## CuInS₂(110) [I4̄2d] covered by NdGaO₃(001) [Pnma]
r²SCAN+rVV10 results
interface separation energy: 1.33 J/m2
minimum distance across the interface d_min: 2.14 Å
potential step due to the interface dipole: -0.491 eV

## Si₂CN₄(100) [Aea2] covered by RuSi(100) [P2₁3]
r²SCAN+rVV10 results
interface separation energy: 1.62 J/m2
minimum distance across the interface d_min: 1.83 Å
potential step due to the interface dipole: -0.478 eV

## CuSe₂(010) [Pnnm] covered by Mo₅Ge₃(101) [I4/mcm]
r²SCAN+rVV10 results
interface separation energy: 2.79 J/m2
minimum distance across the interface d_min: 2.46 Å
contact potential across the interface: -0.889 eV

## Rb₂PtCl₆(111) [Fm3̄m] covered by BaZnO₂(101̄0) [P3₁21]
r²SCAN+rVV10 results
interface separation energy: 0.468 J/m2
minimum distance across the interface d_min: 2.54 Å
potential step due to the interface dipole: -0.532 eV

## BaNb₄O₆(001) [P4/mmm] covered by AuSn(101̄1) [P6₃/mmc]
r²SCAN+rVV10 results
interface separation energy: 1.05 J/m2
minimum distance across the interface d_min: 2.41 Å
contact potential across the interface: 3.46 eV

## NaScO₂(101̄4) [R3̄m] covered by BaSe(100) [Fm3̄m]
r²SCAN+rVV10 results
interface separation energy: 0.418 J/m2
minimum distance across the interface d_min: 2.83 Å
potential step due to the interface dipole: 0.336 eV

## Te₂SO₇(010) [Pmn2₁] covered by CrB(010) [Cmcm], fit 2
r²SCAN+rVV10 results
remark: this method failed a lab check: work of separation
interface separation energy: 1.62 J/m2

## Ca₄P₂O(101) [I4/mmm] covered by Cu₂CdSiSe₄(010) [Pmn2₁]
r²SCAN+rVV10 results
interface separation energy: 0.993 J/m2
minimum distance across the interface d_min: 2.13 Å
potential step due to the interface dipole: 1.82 eV

## HfB₁₂(100) [Fm3̄m] covered by ZrMo₂(100) [Fd3̄m]
r²SCAN+rVV10 results
interface separation energy: 6.00 J/m2
minimum distance across the interface d_min: 2.26 Å
contact potential across the interface: -1.09 eV

## Ge(110) [Fd3̄m] covered by CdCN₂(112̄0) [R3̄m]
r²SCAN+rVV10 results
interface separation energy: 1.16 J/m2
minimum distance across the interface d_min: 2.00 Å
potential step due to the interface dipole: -0.987 eV

## Ga(010) on a polar orthorhombic hafnia-structured ZrO₂(100) substrate
r²SCAN+rVV10 results
remark: this method failed a lab check: a work of adhesion's change between two substrates
work of interfacial separation per unit area: 0.850 J/m2
work of adhesion (lesser of the work of separation and twice the metal surface energy): 0.855 J/m2
contact angle θ: 111 °

## TlSe(211) [I4/mcm] covered by Ba₃P₄(110) [Fdd2]
r²SCAN+rVV10 results
interface separation energy: 0.890 J/m2
minimum distance across the interface d_min: 2.25 Å
potential step due to the interface dipole: -1.56 eV

## Ga₂O₃(100) [C2/m] covered by CuGaO₂(011̄2) [R3̄m]
r²SCAN+rVV10 results
interface separation energy: 1.69 J/m2
minimum distance across the interface d_min: 1.94 Å
potential step due to the interface dipole: 0.370 eV

## Pa-3 SrN2O6(110) on I-42d AgAlTe2(110)
r²SCAN+rVV10 results
interface separation energy: 0.336 J/m2
minimum distance across the interface d_min: 1.89 Å
potential step due to the interface dipole: -0.806 eV

## F-43m AlSb(110) on Fd-3m MgSc2S4(110)
r²SCAN+rVV10 results
interface separation energy: 0.800 J/m2
minimum distance across the interface d_min: 2.26 Å
potential step due to the interface dipole: 0.918 eV

## ZnTe(110) [F4̄3m] covered by KAuO₂(011) [Pmmm], fit 2
r²SCAN+rVV10 results
interface separation energy: 0.321 J/m2
minimum distance across the interface d_min: 2.10 Å
potential step due to the interface dipole: -0.590 eV

## MgF₂(100) [P4₂/mnm] covered by V₃B₄(001) [Immm]
r²SCAN+rVV10 results
remark: this method failed a lab check: work of separation
interface separation energy: 1.17 J/m2

## P21/c PrCuS2(001) on I-42d CuInS2(101)
r²SCAN+rVV10 results
interface separation energy: 0.890 J/m2
minimum distance across the interface d_min: 2.22 Å
potential step due to the interface dipole: -0.207 eV

## K(110) [Im3̄m] covered by Cu₃Al(100) [Pmmn]
r²SCAN+rVV10 results
interface separation energy: 1.03 J/m2
minimum distance across the interface d_min: 2.97 Å
contact potential across the interface: 2.44 eV

## ZrAl₃(001) [I4/mmm] covered by Sn(100) [I4₁/amd], fit 2
r²SCAN+rVV10 results
interface separation energy: 2.07 J/m2
minimum distance across the interface d_min: 2.91 Å
contact potential across the interface: -0.152 eV

## P63/mmc Zr3Al3C5(0001) on Fddd TiSi2(010), fit 2
r²SCAN+rVV10 results
interface separation energy: 2.35 J/m2
minimum distance across the interface d_min: 2.42 Å
contact potential across the interface: -0.887 eV

## Sr₂Si(100) [Pnma] covered by SrCN₂(112̄0) [R3̄m]
r²SCAN+rVV10 results
interface separation energy: 0.811 J/m2
minimum distance across the interface d_min: 2.56 Å
potential step due to the interface dipole: -0.317 eV

## GdAlO₃(001) [Pnma] covered by Sr₂GeSe₄(100) [Ama2]
r²SCAN+rVV10 results
interface separation energy: 0.722 J/m2
minimum distance across the interface d_min: 2.45 Å
potential step due to the interface dipole: -0.850 eV

## SrN₂O₆(100) [Pa3̄] covered by ZnGeAs₂(100) [I4̄2d], fit 2
r²SCAN+rVV10 results
interface separation energy: 0.282 J/m2
minimum distance across the interface d_min: 2.15 Å
potential step due to the interface dipole: 0.0994 eV